Simulation summary

r2SCAN meta-GGA gives tin replacing zinc complexed with gallium replacing zinc (Sn_Zn–Ga_Zn) in B4 ZnO a metastable E(+2/+3) - E_VBM of 1.00 eV and a metastable E(+1/+2) - E_VBM of 1.04 eV.
r2SCAN meta-GGA gives the (110) orthorhombic FeCoGe4 surface (space group No. 65) (a half-occupied layer of Co termination above Ge) a mean tensile surface stress (τ11 + τ22)/2 of 0.1 N/m.
r2SCAN+rVV10 gives rhombohedral Ba2Ni2Ga (space group No. 166) a saturation magnetisation μ_0M_s of 0.079 T and a spin polarization of the density of states at the Fermi level of 1 %.
r2SCAN with HSE06 band edges predicts that Zr on Sc's site in ScWN3 (space group R3c) has an E(0/+1) - E_VBM of 2.44 eV and a donor ionization energy (0/+1) of 0.00 eV.
r2SCAN meta-GGA predicts that a random alloy of Ir0.5Ru0.5O2 (space group No. 136) has an E_form of -1.1 eV atom⁻¹.
HSE06 hybrid DFT gives the (10-10) hexagonal La3NiInS7 surface (space group No. 173) (a half-occupied layer of Ni termination above S, from the bulk band edges) an ionization potential of 6.3 eV.
HSE06 hybrid DFT gives Al on Hf's site next to Mg on Hf's site in monoclinic HfO2 (space group P21/c) (remark: the host may rearrange around Al_Hf–Mg_Hf(0)) a spin magnetic moment in the 0 charge state of 1 μ_B.
r2SCAN with HSE06 band edges predicts that Y vacancy in 2H-YCuO2 (space group P63/mmc) (remark: further charges may be stable) has a zero-phonon line (ZPL) for electron capture at q = -2 of 2.35 eV, a relaxation energy for electron capture in charge state -2 of 0.56 eV, an average phonon energy for electron capture in charge state -2 of 60 meV, a lower limit of the Huang-Rhys parameter for electron capture at q = -2 of 9.3, a classical barrier height Eb for radiationless electron capture at defect charge -2 of 1.42 eV and a luminescence band maximum for radiative capture of an electron by the defect with charge -2 of 1.79 eV.
HSE06 hybrid DFT gives the (100) surface of SrCaTi2O6 (space group Pmc21) (ending in O over Ti, from the bulk band edges) an ionization potential of 7.4 eV.
r2SCAN with HSE06 band edges gives aluminum replacing silicon (Al_Si) in tetragonal Na5Pr4Si4O16F (space group No. 82) (remark: 4f levels left out) an acceptor ionization energy (-1/0) of 1.32 eV and an E_CBM - E(-1/0) of 4.92 eV.
r2SCAN meta-GGA gives the (100) surface of AuSc3O6 (space group P-1) (ending in O over Sc) a surface energy γ of 1.5 J/m2.
r2SCAN with HSE06 band edges predicts that O vacancy in BeO (space group P42/mnm) (in the growth that favours it most) (remark: further charges may be stable) has a formation energy at the VBM for charge state +2 of -5.99 eV, a formation energy at the VBM for charge state +1 of -2.17 eV, a formation energy at the VBM for charge state 0 of 1.93 eV, a formation energy at the VBM for charge state -1 of 10.25 eV and a formation energy at the VBM for charge state -2 of 18.11 eV.
r2SCAN meta-GGA predicts that the neutral bismuth vacancy (V_Bi) in monoclinic La3BiO3 (space group No. 12) (Bi-rich limit) has a formation energy E_f of 3.0 eV.
r2SCAN with HSE06 band edges predicts that neodymium replacing zinc (Nd_Zn) in monoclinic ordered ZnSnAs0.5P1.5 (space group No. 5) (growth conditions giving the lowest defect formation energy) has a defect formation energy at mid-gap of 2.35 eV.
HSE06 hybrid DFT gives nitrogen replacing oxygen complexed with gallium replacing magnesium (N_O–Ga_Mg) in rock-salt MgO a metastable acceptor ionization energy (-1/0) of 6.37 eV, a metastable E_CBM - E(-1/0) of 0.17 eV, a metastable E(-2/-1) - E_VBM of 6.29 eV and a metastable E_CBM - E(-2/-1) of 0.25 eV.
HSE06 hybrid DFT predicts that a fluorine interstitial complexed with gallium replacing indium (F_i–Ga_In) in bixbyite In2O3 (space group No. 206) (remark: Ga_In–F_i can rearrange into a lower defect) has a spin magnetic moment in the 0 charge state of 1 μ_B and a spin magnetic moment in the -1 charge state of 0 μ_B.
r2SCAN+rVV10 with HSE06 band edges predicts that the bromine vacancy (V_Br) in rhombohedral ordered MgBr0.5Cl1.5 (space group No. 166) (growth conditions giving the lowest defect formation energy) (remark: further charges may be stable) has a formation energy at the VBM for charge state +1 of -2.76 eV, a formation energy at the VBM for charge state 0 of 1.61 eV and a formation energy at the VBM for charge state -1 of 6.62 eV.
r2SCAN+U gives a random alloy of Sr1.833Ba0.167Ti6O13 (space group No. 12) an alloy formation energy relative to the end members of 0.2 meV per atom, a solid-solution interaction parameter W of 0.030 eV per shared site, a net spin moment ms of 0.00 μ_B/atom, a ρ of 4.32 g/cm^3 and an excess volume relative to Vegard's law of 0.0 %.
HSE06 hybrid DFT predicts that a fluorine interstitial complexed with magnesium replacing zinc (F_i–Mg_Zn) in monoclinic InGaZnO4 (space group No. 10) (chemically ordered alloy) (remark: Mg_Zn–F_i(+1) can rearrange into a lower defect; Mg_Zn–F_i can rearrange into a lower defect; the host may rearrange around Mg_Zn–F_i(+1)) has an E(+1/+2) - E_VBM of 0.03 eV, an E_CBM - E(+1/+2) of 2.96 eV, an E(0/+1) - E_VBM of 0.41 eV and a donor ionization energy (0/+1) of 2.58 eV.
r2SCAN+rVV10 gives a random alloy of HfSe1.875S1.125 (space group P21/m) an alloy formation energy relative to the end members of 9.3 meV per atom, a solid-solution interaction parameter W of 0.053 eV per shared site, a ρ of 6.67 g/cm^3 and an excess volume relative to Vegard's law of 0.8 %.
r2SCAN meta-GGA predicts that the (10-11) hexagonal Sc3IrGa5 surface (space group No. 189) (Sc termination above Ga) has an E_vac − EF of 3.5 eV.
r2SCAN meta-GGA predicts that antisite nitrogen on the boron sublattice (N_B) in hexagonal BN (remark: the host may rearrange around N_B(-1)) has an acceptor ionization energy (-1/0) of 4.44 eV.
HSE06 hybrid DFT gives a lithium interstitial complexed with sulfur replacing oxygen (Li_i–S_O) in quartz (SiO2) (space group No. 154) (remark: S_O–Li_i(+1) is lower with its parts further apart) a binding energy of the complex for Fermi level in the middle of the gap (positive = bound) of -0.51 eV.
HSE06 hybrid DFT predicts that arsenic replacing silicon (As_Si) in high-BaSi2O5 (8f lattice site located at 0.07, 0.11, 0.77) has an E(-1/+1) - E_VBM of 3.64 eV, an E_CBM - E(-1/+1) of 2.93 eV, an E(-3/-1) - E_VBM of 6.24 eV and an E_CBM - E(-3/-1) of 0.33 eV.
r2SCAN meta-GGA gives the (001) orthorhombic PN2H surface (space group No. 19) (N termination above H) an unoccupied surface-state depth (Ec − Ess) of 0.67 eV and a mean tensile surface stress (τ11 + τ22)/2 of -0.2 N/m.
HSE06 hybrid DFT gives the hydrogen vacancy (V_H) in tetragonal Cs3ZnH5 (space group No. 140) (on the 4c site with fractional coordinates (0, 0, 0)) (remark: further charges may be stable) an E(0/+1) - E_VBM of 2.36 eV and a donor ionization energy (0/+1) of 1.35 eV.
r2SCAN+rVV10 predicts that the (001) surface of Cs(NH3)OH (space group P21/c) (ending in H (out of CsH2) over O, O, H, CsH (out of CsH2), H, N, H, 2 H, Cs, H, N, N, H, Cs, 2 H, H, N, H and CsH2, from the bulk band edges) has an ionization potential of 5.0 eV.
r2SCAN meta-GGA gives the (100) surface of Tm2ZnS4 (space group Pnma) (ending in Tm over 2 S, from the bulk band edges) (remark: 4f levels left out) an electron affinity (EA) of 4.0 eV.
r2SCAN with HSE06 band edges predicts that an oxygen interstitial (O_i) in rock-salt CaO has an E(0/+1) - E_VBM of 0.50 eV, a donor ionization energy (0/+1) of 4.81 eV, an E(-2/0) - E_VBM of 3.45 eV and an E_CBM - E(-2/0) of 1.86 eV.
r2SCAN meta-GGA gives the (10-11) 6H-Ba3FeIr2O9 surface (Fe termination above Ba2O6 and, on the other side, BaO termination above BaO) an averaged surface energy E_surf of 1.00 J/m2 and an average of the principal surface stresses (mean of both faces, tension positive) of 0.6 N/m.
r2SCAN meta-GGA gives the (110) C15 LaPt2 surface (LaPt termination above Pt) an E_vac − EF of 2.6 eV.
r2SCAN with HSE06 band edges predicts that the scandium vacancy (V_Sc) in monoclinic ordered Sc0.25Ga0.75N (space group No. 8) (growth conditions giving the lowest defect formation energy) (remark: further charges may be stable) has a formation energy at the VBM for charge state +3 of 2.12 eV, a formation energy at the VBM for charge state +2 of 3.29 eV, a formation energy at the VBM for charge state +1 of 4.60 eV, a formation energy at the VBM for charge state 0 of 6.00 eV, a formation energy at the VBM for charge state -1 of 7.83 eV and a formation energy at the VBM for charge state -2 of 10.03 eV.